Computed values

| compound | symmetry | case | method | remark | result |
|---|---|---|---|---|---|
| lone Cr adatom at a square-microfaceted A step on Au(111) | - | - | transition-state theory on PBEsol with r2SCAN+rVV10's prefactor | the same calculation in r2SCAN+rVV10 missed its lab check on barriers | hop-over (roll-over) step-descent rate per path at 25 °C 65000 s⁻¹; hop-over (roll-over) step-descent rate per path at 100 °C 2.1e+06 s⁻¹; hop-over (roll-over) step-descent rate per path at 250 °C 1.2e+08 s⁻¹; hop-over (roll-over) step-descent rate per path at 400 °C 1e+09 s⁻¹ |
| TaN | P-6m2 | Be migration by the vacancy mechanism, on N's site, paired with a vacancy of N | optB86b-vdW on r2SCAN geometries | not checked against measurements; activation energies built on it missed their lab check | migration barrier within the (001) plane 3.51 eV; E_m (3D), upper bound 5.72 eV; highest saddle-point energy for solute jumps, relative to the most stable solute–vacancy pair 0.80 eV |
| InP (F-43m) with F on 3.12% of the P sites (6.1×10²⁰ cm⁻³) | - | periodic array of neutral dopants, at the undoped r2SCAN+rVV10 lattice, site symmetry mm2, no spin-orbit coupling | TASK on r2SCAN geometries | not checked against measurements; another form is close in energy, and other methods may prefer it | conduction band velocity renormalization v/v_undoped at the nominal Fermi level for one electron per dopant (corrected for Brillouin-zone folding) 1.01; spectral weight of the unfolded conduction band at the level corresponding to one electron per dopant 84 %; F-projected weight of the conduction band at the E_F expected for one electron per dopant 0.5 %; contribution of the replaced host atom to the conduction band before doping, at the Fermi level for one electron per dopant 1.4 % |
| Pd₂Si | P6̄2m, no. 189 | point defect Mg_Si, the lowest of the inequivalent sites, rich limits set by the pure elements or spontaneous vacancies, ignoring other compounds | r2SCAN | not checked against measurements | dissolution energy of Mg from bulk Mg (Pd-rich) -1.88 eV; dissolution energy of Mg from bulk Mg (Si-rich) 0.19 eV |
| initially clean Mo(110) with 10.7 S atoms added per nm² | - | recoil ejection of S from the surface, kick along the outward normal to the S atom, which has 3 S-Mo bonds to the surface and is outermost, 0.84 nm² cell at 0 K, one trajectory after a recoil of 5.605 eV | r2SCAN molecular dynamics | - | peak retarding force on the recoiling sulfur atom 3.77 eV/Å; S rise at F_max 0.61 angstrom; θ_exit (from the surface normal, as the S comes clear) 3 °; lateral kinetic energy of the S atom as it clears the surface 0.00 eV; slab kinetic energy as the S atom clears the surface 0.35 eV; greatest atomic displacement in the substrate at the instant the recoiling S escapes 0.15 angstrom |
| cubic La₂O₃ | - | point defect Nb_La, on the 24d site with 6 O neighbours at a mean 2.45 Å | DD-RSH-CAM | less sure for a partly filled d or f shell; r2SCAN misplaces the host's 4f levels; the host's gap may be too wide | (0/-) level relative to the valence band maximum 5.51 eV; (0/-) level's depth below the conduction band minimum 0.71 eV; (-/2-) level relative to the valence band maximum 5.77 eV; (-/2-) level's depth below the conduction band minimum 0.45 eV |
| Cu | Fm3̄m, no. 225 | randomly distributed Ta_Cu substitutional defects, 12.0 per 100 lattice sites | r2SCAN on PBEsol geometries | - | Fermi-level DOS per atom 0.43 states/(eV atom) |
| NbF₅⁺ + THF + 2 e⁻ channel of gas-phase electron-impact ionization of NbF₅(thf) | - | thf: tetrahydrofuran | ωB97M-V//ωB97X-D3(BJ) | not checked against measurements | thermochemical reaction threshold ΔE(0 K) 14.41 eV |
| reaction Ti(cyclo[CCHCHCHCH])(CH3)2(Cp)* → Ti(CH3)2(Cp)* + cyclo[CCHCHCHCH]* on Si-terminated TiSi(210) (axes b < c < a) | - | - | harmonic transition-state theory on r2SCAN+rVV10//rev-vdW-DF2 | the same calculation in rev-vdW-DF2 missed its lab check on barriers | base-10 logarithm of the per-site reverse rate constant in s⁻¹ at 300 °C and unit coverages -2.0 |
| hydroxylated monoclinic HfO2(-111), with 2.3 terminal OH and 2.3 bridging OH per nm² | - | C atom (in C12H30N4W; bonded to N and 3 C; C-N 1.44 Å, C-C 1.53 to 1.54 Å) of reacted W(NtBu)2(NMe2)2 (turned into C12H31N4OW (with OH from the slab, on Hf and O)), coverage 0.57 per nm² | r2SCAN+rVV10 | other products may be lower | height relative to the topmost heavy atom of the surface before adsorption 4.0 angstrom |
| Ru thermal ALD on Ru(0001) with Ru₃(CO)₁₂ as the precursor and (CH₃)₃CNH₂ as the co-reactant | - | doses: 10 Pa for 2 s then 100 Pa for 10 s, with 5 s purges | a mean-field microkinetic model on optB88-vdW//rev-vdW-DF2 (worse than guessing on published processes) | this model missed its lab check; the model has no sink for the precursor's carbon, so any that stays limits growth; unlimited, CVD-like growth from an endless supply of gas, with solid C favoured; not yet steady | net growth per cycle (GPC) of Ru at 300 °C 21000 atoms/nm² |
| C-type Dy₂O₃ | - | point defect Se_O | r2SCAN with HSE06 band edges + a polaron self-interaction correction | a charge may not be stable | E_ZPL (electron capture, initial charge +1) 3.51 eV; Franck–Condon shift for electron capture at charge +1 1.18 eV; average phonon energy for electron capture in charge state +1 50 meV; lower limit on the Huang–Rhys factor for electron capture by a center of charge +1 23.8; classical barrier height E_b for radiationless electron capture at defect charge +1 1.15 eV; luminescence band width at room temperature for capture of an electron by the defect with charge +1 0.66 eV |
| bare (111)-oriented nickel surface | - | S atom (in C2H5S; bonded to C, and to 3 Ni of the surface) of reacted EtSH (split into C2H5S (on Ni) and H (on Ni)), coverage 1.20 per nm² | r2SCAN ΔSCF on r2SCAN+rVV10 geometries | its lab check passed, but had no case like this; other products may be lower | S 2p3/2 binding energy (referenced to the Fermi level, calibrated to one measured line) 162.30 eV |
| 4H-SiC | - | nearest-neighbor Cᵢ–Mg_Si pair, 4H polytype, charge +1, spin 1/2, on the quasi-cubic site of Si, about Cs symmetry, nucleus: Si with 4 C at 1.88 to 1.91 Å, 2.39 Å from the atom with the most spin | PBEsol on HSE06 geometries | the isotropic part lacks core polarization | ²⁹Si a_iso -54.5 MHz; anisotropic ²⁹Si hyperfine constant b (A∥ = a + 2b) -3.78 MHz |
| CH₃CHCHC adsorbed on the Al/Ru-terminated RuAl(110) surface | - | - | r2SCAN+rVV10//rev-vdW-DF2 | the same calculation in rev-vdW-DF2 missed its lab check; the slab's lower magnetic state isn't used | formation energy relative to CH₄(g) and H₂(g) 3.42 eV |
| one Ca atom on free-standing monolayer 1H-WSe2 with two neighbouring Se vacancies in the upper face | - | - | RPBE on r2SCAN+rVV10 geometries | not checked against measurements; assumes that the spin changes freely | activation energy for passing through the sheet from above, starting from the landing site 5.14 eV; through-layer migration barrier for an atom landing on the lower face, relative to its landing site 3.88 eV |
| initially unpassivated niobium (110) surface with sulfur adsorbed to an areal density of 4.3 atoms/nm² | - | removal of one surface atom as Nb(g), 0.92 nm² cell | RPBE//r2SCAN+rVV10 | not checked against measurements; an upper bound | lowest removal energy found among the sites, with any ligands supplied by the surface 7.55 eV |
| reactant complex of the gas-phase ligand exchange MoOCl3 + Al(N(CH3)2)3 → MoO(N(CH3)2)Cl2 + Al(N(CH3)2)2Cl | - | doublet | r2SCAN-D4//ωB97X-D3(BJ) | not checked against measurements | H − H(separated reactants) at 298 K -177.6 kJ mol⁻¹ |
| bilayer of BiTeBr (Br-Bi-Te from the bottom) on BiTeBr (Te-Bi-Br from the bottom) in AbC AbC stacking | - | sites lettered from the bottom, anions in capitals | rev-vdW-DF2 | not checked against measurements; sensitive to the choice of valence shells | interlayer distance between facing atomic planes 2.928 angstrom |
| H-capped Si(110) with H bonded 1:1 to the top-layer Si atoms | - | C atom (in C5H3F6O2; bonded to H and 2 C) of reacted hexafluoroacetylacetone (enol) (turned into C5H3F6O2 (with H from the slab, on Si)), coverage 0.80 per nm² | PBEsol ΔSCF on r2SCAN+rVV10 geometries | not checked against measurements; other products may be lower | C 1s core-level shift (CLS) referenced to C bonded to H and 2 C atoms in gas-phase hexafluoroacetylacetone (Hhfac) -2.19 eV |
| amorphous indium gallium zinc oxide with an atomic ratio of In:Ga:Zn = 4:2:3 | - | Ga atom (neighbours O at 1.82, 1.87 and 1.89 Å; H at 1.58 Å; nearest metal Zn at 3.20 Å; 1.58 Å from the defect) at an O vacancy with one H 3.4 Å away (charge -1; as H on metal; the missing O was bonded to 1 In, 1 Ga and 2 Zn; the metals nearest to the vacant site are In at 1.4 Å, In at 2.1 Å, In at 2.1 Å, Zn at 3.0 Å and Ga at 3.4 Å) | r2SCAN ΔSCF | not checked against measurements; a learned potential made the glass; metals trap two of the electrons, and in HSE06 such forms are almost never as stable as charge +1; without the cell's charged background, about 0.2 eV higher per unit of positive charge | XPS chemical shift ΔE_b of the Ga 2p level relative to its mean in the defect-free film 0.21 eV |
| (101) surface of α-cristobalite SiO₂ with 4.9 Q³ silanols/nm² | - | band of the O-H stretch of weakly hydrogen-bonded OH bonded to Hf and Si (one mode per cell) at the reacting site after the step Ge-O-H* + Hf(NMe2)4 → Ge-O-Hf(NMe2)3* + HNMe2 (earlier: GeCl4 binds at O-H and loses Cl as HCl, then H2O replaces the grafted group's Cl with OH, releasing HCl (three times)), 1.6 nm² cell | r2SCAN+rVV10 | the product may have lower forms | ⟨d⟩ of the stretching bonds 0.970 angstrom; Cartesian force constant of the bonded pair projected onto the bond axis 46.2 eV/Å²; length of the H···O hydrogen bond 2.44 angstrom |
| bare AlN(10-10) | - | surface Al atom (bonded to 3 N, and to F of the adsorbate; 0.1 Å below the adsorbate-free surface's top heavy atom) beside intact adsorbed octafluorocyclobutane, coverage 1.08 per nm² | r2SCAN+rVV10 | - | shortest Al-N bond distance 1.77 angstrom; longest Al–N bond length 1.85 angstrom; substrate–adsorbate bond distance d(Al–F) 2.15 angstrom |
| MoC | P6̄m2, no. 187 | Na in solid solution, rich limits set by the pure elements or spontaneous vacancies, ignoring other compounds | r2SCAN | this method missed its lab check; this route is in doubt | equilibrium E_a for Mo-vacancy-assisted diffusion from the ground-state site, Mo-rich 8.32 eV; activation energy for Mo-vacancy-mediated diffusion at equilibrium under C-rich conditions, referenced to the most stable site 7.89 eV |
| bare GaN(10-10) | - | N atom (bonded to H and 2 C, and to Ga of the surface; donating an H bond to N) of intact adsorbed HNMe2, coverage 1.01 per nm² | r2SCAN ΔSCF on r2SCAN+rVV10 geometries | its lab check passed, but had no case like this | E_B(N 1s) (adsorbate-free surface E_vac = 0, calibrated to one experimental line) 405.32 eV; N 1s relative binding energy (substrate line set to zero) 3.53 eV; initial-state component of the N 1s binding energy shift with respect to the substrate line 2.14 eV; final-state contribution to the N 1s core-level shift relative to the substrate peak 1.39 eV |
| SnF₄(001) slab | - | reaction Sn* + 4 F* + 2 Si(CH3)3(OCH3)(g) → Sn vacancy + SnF2(OCH3)2(g) + 2 SiF(CH3)3(g) at a top Sn atom (originally bonded to 6 F), 1.65 nm² cell | RPBE//r2SCAN+rVV10 | r2SCAN+rVV10 missed its lab check on which materials etch | net reaction energy per atom removed 0.81 eV |
| amorphous In-Ga-O with In:Ga = 2:1 | - | O atom (bonded to 4 In; 3.27 Å from the defect) at interstitial H (charge +1; as a hydroxyl; nearest metals In at 2.5 Å, Ga at 2.6 Å, In at 2.6 Å, Ga at 2.8 Å and In at 2.8 Å) | HSE06 on r2SCAN geometries | such values missed their lab check; a learned potential made the glass | ¹⁷O quadrupolar coupling constant C_Q 4.38 MHz |
| ZrB₂ | P6/mmm, no. 191 | interstitial O (Oᵢ) diffusion, in the fastest direction, within the (001) plane, under 1 bar each of H2O and H2, as if the solution stayed dilute and no compound formed | r2SCAN+rVV10 + harmonic transition-state theory on rescaled r2SCAN geometries and vibrations | not checked against measurements | log₁₀[Φ/(atoms m⁻¹ s⁻¹)] at 100 °C -42.0; log₁₀[Φ/(atoms m⁻¹ s⁻¹)] at 400 °C -14.5; log₁₀[Φ/(atoms m⁻¹ s⁻¹)] at 800 °C -1.4 |
| ZnSe | - | point defect In_Zn, charge +1, no free-carrier scattering, 1e20 defects/cm³ | HSE06 (partly with r2SCAN force constants) + T-matrix and Boltzmann transport | the same calculation in r2SCAN missed its lab check on dopants that give free carriers; the defect's scattering is probably a little low | average defect scattering rate of 0.5 THz phonons from the force-constant difference alone 0.0070 ns⁻¹; average defect scattering rate of 1 THz phonons from the force-constant difference alone 0.16 ns⁻¹; average defect scattering rate of 1.5 THz phonons from the force-constant difference alone 1.3 ns⁻¹; average defect scattering rate of 2 THz phonons from the force-constant difference alone 14 ns⁻¹; average defect scattering rate of 3 THz phonons from the force-constant difference alone 7.9 ns⁻¹ |
| β-Si3N4 | P63/m | vacancy of Si next to interstitial H, net spin 1 μB at charge -2 and 0 μB at charge -3 | r2SCAN | one charge is never the lowest (negative U); such barriers missed their lab check, and real ones can be far lower | classical e⁻ capture barrier (CCD curve crossing, q_initial = -2) 1.85 eV; Marcus barrier for hole capture in charge state -3 0.70 eV |
| (110) BP surface | F4̄3m, no. 216 | 19.2 Å slab, relaxed in the 1×1 cell, cut between atomic planes 1.60 Å apart, with B and P outermost on both sides | r2SCAN | may be a surface state | energy to raise an electron from the highest filled state to the vacuum level 5.66 eV |
| CH₃N(CH₂)CH₂ adsorbate on Al/Cu-terminated θ-phase CuAl₂(101) | - | - | optB88-vdW//rev-vdW-DF2 | the same calculation in rev-vdW-DF2 missed its lab check | energy of formation from CH₄(g), NH₃(g) and H₂(g) 2.82 eV |